Calculated properties

When KInAl2Te4 (I422) is calculated with HSE06, the calculated minimum direct band gap is 2.69 eV, the ρ is 4.70 g cm⁻³ and the E_compound − E_competing phases is 11 meV/atom.

When Fe8Al2Si (C2/m, no. 12) (transition: Curie) is calculated with r2SCAN, the energy of the spin-disordered state relative to the magnetically ordered state is 230 meV per spin, the ratio of spin-disordered to spin-ordered local moment magnitude is 93 % and the pressure difference Δp (magnetically disordered minus ordered) is -1.2 GPa.

We ran r2SCAN+rVV10 on Li2HgTl (P4/mmm, no. 123) and found that its current spin polarization (I_maj − I_min)/(I_maj + I_min) is 0.00 %, its RMS Fermi velocity v_F,rms is 12.79 10⁵ m/s, its lowest plasma frequency ω_p along any direction is 8.15 eV, its resistivity scaling figure of merit ρ_0 × λ is 9.4 10⁻¹⁶ Ω m², its (ρλ)_min (best transport axis) is 9.2 10⁻¹⁶ Ω m² and its resistivity–mean free path product along the least favorable axis is 9.7 10⁻¹⁶ Ω m².

We ran r2SCAN on Nb2CuAl3(221) (P4_332, no. 212) and found that its surface formation energy is 2.32 J/m².

We ran r2SCAN on BaGe6N8 (Imm2) (no spin) and found that its enthalpy of formation is -0.36 eV per atom.

When Lu2ZrO5 (Cmcm, no. 63) is calculated with r2SCAN, the ε_∞ (r2SCAN) is 3.71.

When SrRh2Ge2 (I4/mmm, no. 139) is calculated with r2SCAN, the enthalpy of formation is -0.85 eV per atom.

When Ge5As2Te8(0001) (P-3m1, no. 164) is calculated with r2SCAN+rVV10, the IP is 4.41 eV.

When InP is calculated with DD-r2SCANH with spin-orbit coupling, the difference between the lowest direct and fundamental band gaps (E_dir − E_g) in DD-r2SCANH is 0.00 eV.

We ran phonons alone in r2SCAN, at 300 K on Hf2Ir5Si3 (Cmc2_1, no. 36) and found that its mean free path of conduction electrons at 300 K with the r2SCAN meta-GGA is 3.5 nm.

We ran HSE06 on BiAuO2 (C2/c) and found that its enthalpy of formation is -0.64 eV per atom.

We ran r2SCAN+rVV10 on Sc5SbSe4 (R-3m, no. 166) and found that its mean atomic volume is 21.1 Å3/atom.

We ran vdW-DF-cx on Sc3Te4 (R3m, no. 160) and found that its enthalpy of formation is -1.21 eV per atom.

When GaAlN2 (P3m1, no. 156) is calculated with HSE06, the HSE06 lattice thermal conductivity in the a direction at 300 K from the phonon BTE is 215.16 W m-1 K-1, the lattice thermal conductivity along the b axis at 300 K from the Boltzmann transport equation with HSE06 is 215.16 W m-1 K-1, the BTE-predicted c-direction phonon thermal conductivity κ_ph at 300 K in HSE06 is 138.58 W m-1 K-1, the phonon mean free path at 50% cumulative lattice thermal conductivity at 300 K (BTE, HSE06) is 536.5 nm, the directionally averaged lattice thermal conductivity κ_L of the isotopically pure crystal at 300 K from the HSE06 phonon BTE is 203.19 W m-1 K-1 and the HSE06-BTE ratio of four-phonon to total scattering for heat-conducting modes at T = 300 K is 2.6 %.

We ran optB86b-vdW on La2NBr2F (Ibam, no. 72) and found that its ρ is 5.99 g cm⁻³ and its E_compound − E_competing phases is -69 meV/atom.

We ran r2SCAN with independent particles and HSE06's gap, where absorption reaches 1 per μm on KInO2 (R-3m) (remark: by direct transitions alone, 0.42 eV above the indirect gap) and found that its E(α = 1 μm⁻¹) is 4.39 eV.

We ran AMSET without the carriers' screening of phonons (r2SCAN's bands fitted to HSE06's, with spin-orbit coupling) on Ag2MgGeS4 (P-42m) and found that its polar optical phonon (POP) fraction of intrinsic electron scattering at 600 K is 94 %, its best-to-worst-axis S²σ ratio at 600 K from AMSET, at the electron concentration that maximizes the best-axis S²σ is 1.0, its AMSET-calculated best-axis power factor (PF) at 600 K, maximized over electron concentration is 5.8 μW/(cm K²), its electrical conductivity σ calculated with AMSET for 10¹⁹ cm⁻³ electron doping at 600 K is 61 S/cm and its electron drift mobility μ computed using AMSET at a carrier density of 10¹⁹ cm⁻³ and 600 K is 38 cm²/Vs.

When AgBi3O6 (P2/m) is calculated with HSE06, with r2SCAN's spin-orbit correction, the calculated absorber energy bandgap (E_g) in the photodiode is 1.50 eV.

When InGe2Te3(010) (Immm, no. 71) is calculated with r2SCAN+rVV10, the WF is 4.36 eV.

When Mn8Si2B3 (Pmmn, no. 59) is calculated with r2SCAN, the enthalpy of formation is -0.32 eV per atom.

When DyCu4Zn2(112) (I4/mmm, no. 139) is calculated with r2SCAN, the WF is 3.84 eV.

We ran harmonic phonons (r2SCAN, with PBEsol+U's Born charges) on Tl3MnO4 (P63) and found that its mean force constant of Tl (r2SCAN) is 47 N/m and its lowest r2SCAN phonon frequency among zone-center optical and cell-doubling modes is 13 1/cm.

When Rb2CrO4 (Pnma, no. 62) is calculated with AMSET without the carriers' screening of phonons (r2SCAN's bands fitted to HSE06's, with spin-orbit coupling), the polar optical phonon (POP) fraction of intrinsic electron scattering at 900 K is 99 %, the best-to-worst-axis S²σ ratio at 900 K from AMSET, at the electron concentration that maximizes the best-axis S²σ is 2.8, the AMSET-calculated best-axis power factor (PF) at 900 K, maximized over electron concentration is 0.2 μW/(cm K²), the electrical conductivity σ calculated with AMSET for 10¹⁹ cm⁻³ electron doping at 900 K is 0.00 S/cm and the electron drift mobility μ computed using AMSET at a carrier density of 10¹⁹ cm⁻³ and 900 K is 0.0 cm²/Vs.

We ran r2SCAN on HoFe6Ga6 (Immm, no. 71) (remark: 4f moments left out) and found that its site magnetic moment (max.) is 2.45 μB, its saturation magnetization is 0.83 T, its spin polarization ratio at the Fermi energy (absolute value) is 49 % and its energy of the lowest non-ferromagnetic order relative to the ferromagnetic state is 7 meV per magnetic atom.

We ran r2SCAN+rVV10 on Cu2CdSnTe3Se (Cm, no. 8) and found that its incompressibility is 54 GPa.

When SiTe (R-3m, no. 166) (temperature: 300) is calculated with Boltzmann equation in r2SCAN+rVV10 (remark: without scattering by electrons; metallic, and in good metals electrons carry most of the heat; the lattice part leaves out scattering by electrons, so may be too high), the average lattice thermal conductivity at 300 K from the Boltzmann transport equation with r2SCAN is 4.05 W m-1 K-1, the lattice contribution to the thermal conductivity along the least conducting axis at 300 K, calculated by solving the BTE with the r²SCAN functional is 1.05 W m-1 K-1 and the κ_L,max/κ_L,min (r2SCAN+vdW, 300 K) is 5.3.

We ran the Bethe-Salpeter equation (on r2SCAN's bands, from G0W0's gap) on pseudobrookite-type MgTi2O5 and found that its calculated optical gap (first bright exciton, based on the G₀W₀ band gap) is 4.47 eV.

When PrMgGa (P-62m, no. 189) (gap: HSE06, wavelength: 248, period: 100, width: 30, height: 150) is calculated with Meep, on PBEsol, the wire-grid polarizer extinction ratio at 248 nm is 22.3 dB and the optical transmission through the wire-grid polarizer (WGP) at 248 nm is 48 %.

When KTaS5 (P2_1/c, no. 14) is calculated with r2SCANh, the magnetization M is 0.00 μ_B/atom.

When Nd3MnBi5 (P6_3/mcm, no. 193) is calculated with PBEsol (remark: 4f moments left out), the magnetization M is 0.39 μ_B/atom.

We ran r2SCANh on RbBa2Ta3O10 (P4/mmm, no. 123) and found that its enthalpy of formation is -3.17 eV per atom.

We ran r2SCAN on NaH2AsO4·H2O (P212121) and found that its phononic thermal conductivity κ_ph parallel to the crystallographic a axis at 300 K from the BTE at the r2SCAN level is 1.36 W m-1 K-1, its b-axis κ_l at T = 300 K obtained by solving the BTE with the r²SCAN functional is 1.72 W m-1 K-1, its c-axis lattice thermal conductivity at 300 K from the Boltzmann transport equation with r2SCAN is 1.40 W m-1 K-1, its cutoff MFP giving half of the total lattice thermal conductivity at 300 K by the BTE with the r2SCAN meta-GGA is 9.7 nm, its directionally averaged lattice thermal conductivity κ_l at 300 K for a monoisotopic composition (Peierls–Boltzmann equation, r2SCAN) is 1.50 W m-1 K-1 and its 4ph scattering rate Γ_4ph normalised by the total rate for heat-carrying modes at 300 K (BTE with r2SCAN force constants) is 17.2 %.